## K₃Sb₂Cl₉ (P321), (0001) plane strained biaxially by +3%
GGA-PBEsol results
me*: 0.90 m_e

## Pb2ZrTiO6 (Amm2), -2.25% biaxial strain in the (001) plane
PBE+U results
me*: 0.34 m_e

## SiO2 (C2/c), -0.75% uniaxial strain along [100]
r²SCAN results
me*: 0.54 m_e
experimental value: SiO2 (amorphous): electron mass 0.5 m_e (film, tunnelling effective mass, thermally grown thin oxide, Fowler-Nordheim tunnelling)

## WMoSe₄, two-dimensional structure
GFN1-xTB (tight binding) results
me*: 0.58 m_e

## HfS₃ (P2₁/m), (001) plane strained biaxially by +4.5%
PBE+D3(BJ) results
me*: 0.64 m_e

## Janus SnSSe (P3m1)
r²SCAN+D3(BJ) results
me*: 0.37 m_e

## Al₅As₃Sb₂ (R3m)
GGA-PBEsol results
me*: 0.10 m_e

## TaNbN₂ (C2), ε_[100] = -1.2%, uniaxial
LDA results
remark: doubtful
me*: 0.47 m_e

## ScBiO3 (R3c)
GGA-PBE results
remark: doubtful
me*: 0.73 m_e

## Al4SbAs3 (P-43m), +3% uniaxial strain along [001]
SCAN results
me*: 0.16 m_e

## In₂Ga₂Al₃As₇ (I4̄m2), in the unit cell of In₂Ga₂Al₃P₇
r²SCAN results
remark: doubtful
me*: 0.32 m_e

## Sn3SiO8 (P2/m)
GGA-PBE results
me*: 0.21 m_e

## GaAl₃O₆ (R3), (0001) plane strained biaxially by -1.2%
PBE+D3 results
me*: 0.38 m_e

## TaSbS₅ (Pm)
GGA-PBE results
remark: doubtful
me*: 1.23 m_e

## Zn₂SnGeO₆ (C2/m)
r²SCAN results
me*: 0.25 m_e

## Cu₂InAlO₄ (P3̄m1)
GGA-PBE results
me*: 0.53 m_e

## Ba₂TiSnO₆ (P4/mmm), ε_biax = +1% in the (001) plane, all other strains zero
GGA-PBE results
me*: 0.28 m_e

## Na₂BaMgPNO₈ (P3), ε_[112̄0] = +3.6%, uniaxial
rev-vdW-DF2 results
me*: 0.57 m_e

## In₂SeS (P6̄m2)
r²SCAN+rVV10 results
me*: 0.14 m_e

## GaAlO3 (R32)
GGA-PBEsol results
me*: 0.31 m_e

## AgSbS2 (R-3)
GGA-PBE results
remark: doubtful: the gap is so narrow that the bands may be inverted
me*: 0.43 m_e

## ScInSiGeO₇ (P1), (001) plane strained biaxially by -2.4%
GGA-PBE results
me*: 0.45 m_e

## Sb₂Ge₃O₉, two-dimensional structure, uniaxial strain of +1.5% in the sheet plane, transverse to the shortest primitive vector, no Poisson relaxation
GGA-PBEsol results
remark: doubtful
me*: 5.31 m_e

## MgSbF₅ (P2₁/c), (010) plane strained biaxially by -0.8%
LDA results
me*: 0.89 m_e

## GeSiO₄ (I4̄m2)
GGA-PBEsol results
me*: 0.38 m_e

## Mg₄GeSiO₈ (P3m1), (101̄0) plane strained biaxially by +1.5%
GGA-PBEsol results
me*: 0.40 m_e

## SnC₂O₆ (C222)
GGA-PBE results
me*: 0.62 m_e

## SbSI (Pnma), (001) plane strained biaxially by +2%
LDA results
me*: 0.30 m_e

## ZrTi3O8 (C222), +1% uniaxial strain along [010]
PBEsol+U results
me*: 0.74 m_e

## Sr₂TiZrO₆ (P4/mmm)
r²SCAN+rVV10 results
me*: 0.65 m_e

## W₃MoO₁₂ (I4mm), ε_[110] = -1.6%, uniaxial
GGA-PBEsol results
remark: doubtful
me*: 0.23 m_e

## BaSrTi2O6 (P4/mmm), at 12 GPa
LDA results
me*: 0.50 m_e